crystal, symmetry, method, result
K2In2Si3GeO12, P1, r²SCAN, formation energy per atom -2.4 eV per atom
rhombohedral ThSrF6, No. 148, PBEsol, lowest zone-center optical phonon frequency (negative if imaginary) 31.04 cm^-1; mean electronic dielectric constant ε_∞ 1.873; long-wavelength index of refraction (isotropic average) 1.369; signed birefringence (n_ε − n_ω) 0.000
orthorhombic B3Sb2P, No. 36, r2SCAN-L, ΔH_mix relative to BP (P63mc) and BSb (P63mc) 43.62 meV per atom
ZnCuSi, F-43m, HSE06, calculated energy band gap 0.0 eV